Within HISS + transition-state theory with a kT/h prefactor, oxygen vacancy near the a-SiO2/a-InGaZnO4 interface (model 2) (0.5 Å into the amorphous InGaZnO4 from interface 2, total charge +2, reaction: H in the O vacancy + H on a nearby anion → the vacancy + H2) (remark: one path at one site in one model; an end point may not be fully relaxed; more than one step, with one saddle converged; the path dips below its end; not checked against measurements) is found to have a log10(k_rev/s⁻¹) with zero-point energy correction at 125 °C of -19.0 and a log10(k_rev/s⁻¹) with zero-point energy correction at 400 °C of -5.7.